compound; symmetry; case; functional; remark; result
cation-ordered rock-salt Li3NbO4(310) slab; -; LiO (out of Li3NbO4) termination above a half layer of Li4O4, Li2NbO3 (out of Li3NbO4) and Li2NbO3, from the bulk band edges; DFT (r2SCAN); -; E_vac − E_CBM 2.08 eV
Sr3SiO5; I4/mcm; (101) surface, ending in half a plane of O over O and Sr, from the bulk band edges; DFT (r2SCAN); -; E_vac − E_CBM 0.38 eV
tetragonal HfVGe(101) slab; P4/nmm; Hf termination above Hf; DFT (r2SCAN); -; work function Φ 3.80 eV
ferroelectric LiTaO3; R3c; interstitial H; DD-RSH-CAM; -; "(+1/−1) CTL above the VBM 5.53 eV; (+1/−1) CTL below the CBM 1.16 eV"
tetragonal Ca3Al2O6; I4/mmm; Mg incorporated on the Al sublattice (MgAl); r²SCAN with HSE06 band edges; further charges may be stable; "number of singly occupied orbitals in the 0 charge state 1; number of singly occupied orbitals in the -1 charge state 0.00"
trigonal Ti6Al2N; P-3m1; -; DFT (r2SCAN); -; E_f -0.73 eV/atom
β-Si3N4; P63/m; C on Si's site next to interstitial O; DFT (r2SCAN); "C_Si–O_i(+2) can rearrange into a lower defect; C_Si–O_i can rearrange into a lower defect; the host may rearrange around C_Si–O_i(+2)"; Eb for (C_{Si}–O_{i})^{+2} formed from C_{Si}^{+1} + O_{i}^{+1} (energy released on pairing) 1.22 eV
θ-Al2O3; -; interstitial Ni (Ni_{i}) diffusion, charge state 0; DFT (r2SCAN); -; "migration energy along [0 1 0] 0.44 eV; upper-bound migration energy Em parallel to the (2 0 -1) plane 2.29 eV; 3D migration energy Em (upper bound) 2.61 eV"